non-crystalline In–Ga–Zn oxide with [In]:[Ga]:[Zn] = 1:1:4, O vacancy (charge +1; the missing O was bonded to 1 In, 1 Ga and 2 Zn; nearest metals Ga at 1.8 Å, Zn at 2.0 Å, In at 2.5 Å, Zn at 2.6 Å and Ga at 3.2 Å) / LAK on r2SCAN geometries (remark: not checked against measurements; a learned potential made the glass; this form is never the stable one in HSE06) / standard deviation of the whole ESR pattern from In, Ga and H hyperfine splittings 61.8 mT / standard deviation of the whole ESR pattern from In, Ga and H hyperfine splittings (without the nucleus that adds most) 5.1 mT / participation ratio of the spin (as a share of a cell of about 160 atoms) 0.054
amorphous In-Zn oxide (In:Zn = 1:1), O vacancy (charge +1; the missing O was bonded to 3 In; nearest metals In at 1.9 Å, In at 2.1 Å, In at 2.7 Å, Zn at 3.0 Å and Zn at 3.3 Å) / r2SCAN meta-GGA (remark: not checked against measurements; a learned potential made the glass; this form is never the stable one in HSE06) / standard deviation of the whole ESR pattern from In, Ga and H hyperfine splittings 235.1 mT / standard deviation of the whole ESR pattern from In, Ga and H hyperfine splittings (without the nucleus that adds most) 124.7 mT / participation ratio of the spin (as a share of a cell of about 160 atoms) 0.067
low-density a-InGaZnO4 (ρ = 5.24 g/cm³), O vacancy (charge +1; the missing O was bonded to 2 In and 1 Ga; nearest metals In at 1.9 Å, In at 2.0 Å, Ga at 2.1 Å, Ga at 2.9 Å and In at 3.5 Å) / r2SCAN meta-GGA (remark: not checked against measurements; a learned potential made the glass; this form is never the stable one in HSE06) / standard deviation of the whole ESR pattern from In, Ga and H hyperfine splittings 273.6 mT / standard deviation of the whole ESR pattern from In, Ga and H hyperfine splittings (without the nucleus that adds most) 107.2 mT / participation ratio of the spin (as a share of a cell of about 170 atoms) 0.058
amorphous gallium-zinc oxide (1:5 Ga:Zn), O vacancy (charge +1; the missing O was bonded to 1 Ga and 3 Zn; nearest metals Ga at 1.7 Å, Zn at 1.9 Å, Zn at 2.5 Å, Zn at 2.7 Å and Ga at 3.2 Å) / HSE06 on r2SCAN geometries (remark: not checked against measurements; a learned potential made the glass; this form is never the stable one in HSE06) / standard deviation of the whole ESR pattern from In, Ga and H hyperfine splittings 84.4 mT / standard deviation of the whole ESR pattern from In, Ga and H hyperfine splittings (without the nucleus that adds most) 1.2 mT / participation ratio of the spin (as a share of a cell of about 150 atoms) 0.035
amorphous Ga-Zn oxide (Ga:Zn = 2:1), O vacancy (charge +1; the missing O was bonded to 2 Ga and 1 Zn; nearest metals Zn at 1.9 Å, Ga at 1.9 Å, Ga at 2.5 Å, Ga at 3.1 Å and Ga at 3.2 Å) / r2SCAN meta-GGA (remark: not checked against measurements; a learned potential made the glass; this form is never the stable one in HSE06) / standard deviation of the whole ESR pattern from In, Ga and H hyperfine splittings 71.7 mT / standard deviation of the whole ESR pattern from In, Ga and H hyperfine splittings (without the nucleus that adds most) 3.6 mT / participation ratio of the spin (as a share of a cell of about 170 atoms) 0.039
non-crystalline In–Ga–Zn oxide with [In]:[Ga]:[Zn] = 2:3:1, O vacancy (charge +1; the missing O was bonded to 2 In and 2 Ga; nearest metals Ga at 1.8 Å, Ga at 2.1 Å, In at 2.2 Å, In at 2.5 Å and Zn at 3.3 Å) / LAK on r2SCAN geometries (remark: not checked against measurements; a learned potential made the glass; this form is never the stable one in HSE06) / standard deviation of the whole ESR pattern from In, Ga and H hyperfine splittings 98.7 mT / standard deviation of the whole ESR pattern from In, Ga and H hyperfine splittings (without the nucleus that adds most) 23.2 mT / participation ratio of the spin (as a share of a cell of about 170 atoms) 0.040
amorphous indium-gallium oxide (1:5 In:Ga), O vacancy (charge +1; the missing O was bonded to 3 Ga; nearest metals Ga at 1.7 Å, Ga at 1.9 Å, Ga at 2.3 Å, In at 3.5 Å and Ga at 3.7 Å) / HSE06 on r2SCAN geometries (remark: not checked against measurements; a learned potential made the glass; this form is never the stable one in HSE06) / standard deviation of the whole ESR pattern from In, Ga and H hyperfine splittings 54.4 mT / standard deviation of the whole ESR pattern from In, Ga and H hyperfine splittings (without the nucleus that adds most) 23.8 mT / participation ratio of the spin (as a share of a cell of about 180 atoms) 0.038
amorphous gallium-zinc oxide (1:1 Ga:Zn), O vacancy holding one H (charge 0; as H on metal; the missing O was bonded to 2 Ga and 2 Zn; nearest metals Zn at 1.9 Å, Ga at 2.1 Å, Ga at 2.1 Å, Zn at 2.3 Å and Zn at 3.2 Å) / r2SCAN meta-GGA (remark: not checked against measurements; a learned potential made the glass; this form is never the stable one in HSE06) / standard deviation of the whole ESR pattern from In, Ga and H hyperfine splittings 15.9 mT / standard deviation of the whole ESR pattern from In, Ga and H hyperfine splittings (without the nucleus that adds most) 2.1 mT / participation ratio of the spin (as a share of a cell of about 160 atoms) 0.042
amorphous indium-zinc oxide (1:3 In:Zn), interstitial H (charge 0; as H on metal; nearest metals Zn at 1.7 Å, Zn at 2.1 Å, Zn at 2.8 Å, Zn at 3.0 Å and Zn at 3.1 Å) / r2SCAN meta-GGA (remark: not checked against measurements; a learned potential made the glass; the structure isn't a minimum in HSE06; this form is never the stable one in HSE06) / standard deviation of the whole ESR pattern from In, Ga and H hyperfine splittings 16.3 mT / standard deviation of the whole ESR pattern from In, Ga and H hyperfine splittings (without the nucleus that adds most) 4.5 mT / participation ratio of the spin (as a share of a cell of about 150 atoms) 0.045
amorphous indium-zinc oxide (2:1 In:Zn), O vacancy holding one H (charge 0; as H on metal; the missing O was bonded to 2 In and 1 Zn; nearest metals In at 2.0 Å, In at 2.0 Å, Zn at 3.0 Å, Zn at 3.3 Å and In at 3.7 Å) / HSE06 on r2SCAN geometries (remark: not checked against measurements; a learned potential made the glass; it may ionize in a larger cell; this form is never the stable one in HSE06) / standard deviation of the whole ESR pattern from In, Ga and H hyperfine splittings 482.5 mT / standard deviation of the whole ESR pattern from In, Ga and H hyperfine splittings (without the nucleus that adds most) 40.2 mT / participation ratio of the spin (as a share of a cell of about 170 atoms) 0.029
non-crystalline In–Ga–Zn oxide with [In]:[Ga]:[Zn] = 3:2:1, O vacancy holding one H (charge 0; as H on metal; the missing O was bonded to 1 In, 2 Ga and 1 Zn; nearest metals In at 1.8 Å, Ga at 2.0 Å, Zn at 2.2 Å, Ga at 2.5 Å and Ga at 3.5 Å) / LAK on r2SCAN geometries (remark: not checked against measurements; a learned potential made the glass; it may ionize in a larger cell; this form is never the stable one in HSE06) / standard deviation of the whole ESR pattern from In, Ga and H hyperfine splittings 136.4 mT / standard deviation of the whole ESR pattern from In, Ga and H hyperfine splittings (without the nucleus that adds most) 52.8 mT / participation ratio of the spin (as a share of a cell of about 170 atoms) 0.053
amorphous gallium-zinc oxide (5:1 Ga:Zn), O vacancy holding one H (charge 0; as H on metal; the missing O was bonded to 3 Ga; nearest metals Ga at 1.6 Å, Ga at 1.8 Å, Ga at 2.3 Å, Ga at 3.4 Å and Ga at 3.5 Å) / r2SCAN meta-GGA (remark: not checked against measurements; a learned potential made the glass; this form is never the stable one in HSE06) / standard deviation of the whole ESR pattern from In, Ga and H hyperfine splittings 159.3 mT / standard deviation of the whole ESR pattern from In, Ga and H hyperfine splittings (without the nucleus that adds most) 9.6 mT / participation ratio of the spin (as a share of a cell of about 170 atoms) 0.020
non-crystalline In–Ga–Zn oxide with [In]:[Ga]:[Zn] = 3:1:1, O vacancy (charge +1; the missing O was bonded to 2 In, 1 Ga and 1 Zn; nearest metals Ga at 1.6 Å, In at 2.2 Å, In at 2.3 Å, Zn at 2.6 Å and Ga at 3.2 Å) / HSE06 on r2SCAN geometries (remark: not checked against measurements; a learned potential made the glass; the structure isn't a minimum in HSE06; it may ionize in a larger cell; this form is never the stable one in HSE06) / standard deviation of the whole ESR pattern from In, Ga and H hyperfine splittings 95.1 mT / standard deviation of the whole ESR pattern from In, Ga and H hyperfine splittings (without the nucleus that adds most) 34.1 mT / participation ratio of the spin (as a share of a cell of about 170 atoms) 0.037
amorphous In-Ga-Zn oxide (In:Ga:Zn = 5:1:6), O vacancy (charge +1; the missing O was bonded to 2 In and 1 Ga; nearest metals Ga at 1.6 Å, In at 2.0 Å, Zn at 3.2 Å, Zn at 3.3 Å and In at 3.3 Å) / HSE06 on r2SCAN geometries (remark: not checked against measurements; a learned potential made the glass; this form is never the stable one in HSE06) / standard deviation of the whole ESR pattern from In, Ga and H hyperfine splittings 170.0 mT / standard deviation of the whole ESR pattern from In, Ga and H hyperfine splittings (without the nucleus that adds most) 27.5 mT / participation ratio of the spin (as a share of a cell of about 160 atoms) 0.052
non-crystalline In–Ga–Zn oxide with [In]:[Ga]:[Zn] = 2:1:1, O vacancy (charge +1; the missing O was bonded to 2 In and 2 Zn; nearest metals Zn at 2.2 Å, In at 2.2 Å, In at 2.3 Å, Zn at 2.5 Å and Zn at 3.5 Å) / r2SCAN meta-GGA (remark: not checked against measurements; a learned potential made the glass; it may ionize in a larger cell; this form is never the stable one in HSE06) / standard deviation of the whole ESR pattern from In, Ga and H hyperfine splittings 163.4 mT / standard deviation of the whole ESR pattern from In, Ga and H hyperfine splittings (without the nucleus that adds most) 95.6 mT / participation ratio of the spin (as a share of a cell of about 170 atoms) 0.143
amorphous indium-gallium oxide (3:1 In:Ga), O vacancy (charge +1; the missing O was bonded to 1 In and 2 Ga; nearest metals Ga at 1.7 Å, Ga at 2.2 Å, In at 2.2 Å, In at 3.2 Å and Ga at 3.2 Å) / HSE06 on r2SCAN geometries (remark: not checked against measurements; a learned potential made the glass; this form is never the stable one in HSE06) / standard deviation of the whole ESR pattern from In, Ga and H hyperfine splittings 77.3 mT / standard deviation of the whole ESR pattern from In, Ga and H hyperfine splittings (without the nucleus that adds most) 40.1 mT / participation ratio of the spin (as a share of a cell of about 180 atoms) 0.040